First-principles data

(001)-oriented HfNb2Sb surface in Cmcm, no. 63, 7.1 Å thick film by r2SCAN meta-GGA => mean NN distance 2.780 Å, slab thickness between the outermost nuclei 6.168 Å, separation of the closest pair of atoms 2.668 Å
Y2Te3 (yttrium(III) telluride) in Fddd, no. 70, (001) facet, 12.9 Å thick film by HSE06 hybrid DFT => mean NN distance 2.994 Å, slab thickness between the outermost nuclei 11.01 Å, separation of the closest pair of atoms 2.938 Å
(100)-oriented ThCuPO surface in P4/nmm, no. 129, 5.8 Å thick film by r2SCAN meta-GGA => mean NN distance 2.284 Å, slab thickness between the outermost nuclei 4.291 Å, separation of the closest pair of atoms 2.207 Å
CoPt5 in Cmmm, (010) surface, 11.6 Å film by r2SCAN meta-GGA => mean NN distance 2.679 Å, slab thickness between the outermost nuclei 9.592 Å, separation of the closest pair of atoms 2.641 Å
(010)-oriented CuGe2As3 surface in Imm2, no. 44, 11.8 Å thick film by r2SCAN meta-GGA => mean NN distance 2.419 Å, slab thickness between the outermost nuclei 10.52 Å, separation of the closest pair of atoms 2.406 Å
(11-20)-oriented ScAl2 surface in P6/mmm, no. 191, 11.1 Å thick film by r2SCAN meta-GGA => mean NN distance 2.734 Å, slab thickness between the outermost nuclei 9.194 Å, separation of the closest pair of atoms 2.573 Å
(001)-oriented NiAu2Sn4 surface in C2/m, no. 12, 11.5 Å thick film by r2SCAN meta-GGA => mean NN distance 2.604 Å, slab thickness between the outermost nuclei 10.82 Å, separation of the closest pair of atoms 2.534 Å
(101)-oriented TbTi2Ga4 surface in I4/mmm, no. 139, 12.6 Å thick film by DFT (PBEsol) => mean NN distance 2.646 Å, slab thickness between the outermost nuclei 10.72 Å, separation of the closest pair of atoms 2.571 Å